Computed values

Q: What does PET-OMat-S (machine-learned potential) give for a sheet of GeSc2Te4 (remark: without LO-TO splitting)?
A: The top zone-centre optical mode is 246 1/cm.

Task: estimate the PBE result for AlBi₂Ga (P3m1) (with the lattice vectors of GaAlSb₂) (remark: without LO-TO splitting).
Answer: top zone-centre optical mode 308 1/cm

Task: estimate the MACE-MPA-0 (machine-learned potential) result for Ag5PdSn2 (Pmm2) (remark: without LO-TO splitting).
Answer: top zone-centre optical mode 139 1/cm

Task: estimate the PET-MAD-S 1.6 (machine-learned potential) result for lead(II) zirconate (Amm2) (under biaxial strain of +3% in the (100) plane, other dimensions fixed) (remark: without LO-TO splitting).
Answer: top zone-centre optical mode 510 1/cm